Simulation summary

crystal, symmetry, case, method, result, observed
RuO4, C2/c, (100) plane strained biaxially by +0.75%, r2SCAN+D3(BJ), lattice constant a 9.121 Å; lattice constant b 4.339 Å; lattice constant c 8.333 Å; density 3.728 g/cm³; mean distance to the nearest neighbour 1.688 Å; shortest distance from Ru to its first shell of neighbours 1.688 Å, "unstrained RuO4 (monoclinic, C2/c): density = 3.29 g/cm³ (relative density)"
SnSi11, C222, at 12 gigapascals, r²SCAN, lattice constant a 2.606 Å; lattice constant b 6.691 Å; lattice constant c 20.38 Å; density 3.996 g/cm³; mean distance to the nearest neighbour 2.429 Å; shortest distance from Sn to its first shell of neighbours 2.606 Å, -
K2NiF5, C2/m, -, PBE+U, lattice constant a 13.08 Å; lattice constant b 5.764 Å; lattice constant c 7.322 Å; β of the conventional cell 117.5 °, -
SnGeSi, Imm2, +1.6% biaxial strain in the (100) plane, r²SCAN, lattice constant a 4.094 Å; lattice constant b 12.71 Å; lattice constant c 5.990 Å; density 4.676 g/cm³; mean distance to the nearest neighbour 2.508 Å; shortest distance from Sn to its first shell of neighbours 2.624 Å, -
AlBAs2, Cm, (001) plane strained biaxially by +1%, PBEsol, lattice constant a 14.80 Å; lattice constant b 3.477 Å; lattice constant c 10.73 Å; density 4.092 g/cm³; mean distance to the nearest neighbour 2.148 Å; shortest distance from As to its first shell of neighbours 1.962 Å, -
ordered In0.2Ga0.8N, R3m, (0001) plane strained biaxially by +3%, LDA, lattice constant a 3.313 Å; lattice constant c 39.14 Å; density 6.208 g/cm³; mean distance to the nearest neighbour 1.950 Å; shortest distance from In to its first shell of neighbours 2.084 Å; longest distance from In to its first shell of neighbours 2.156 Å, -
W2Mn3Si, P63/mmc, -2.4% uniaxial strain along [0001], PBEsol, lattice constant a 4.766 Å; lattice constant c 7.464 Å; density 12.68 g/cm³; mean distance to the nearest neighbour 2.441 Å; shortest distance from Si to its first shell of neighbours 2.345 Å; longest distance from Si to its first shell of neighbours 2.345 Å, -
TiGeO4, Pmmm, under uniaxial strain of +2% in the [100] direction, PBE, lattice constant a 2.987 Å; lattice constant b 6.435 Å; lattice constant c 6.442 Å; density 4.948 g/cm³; mean distance to the nearest neighbour 1.943 Å; shortest distance from Ge to its first shell of neighbours 1.931 Å, -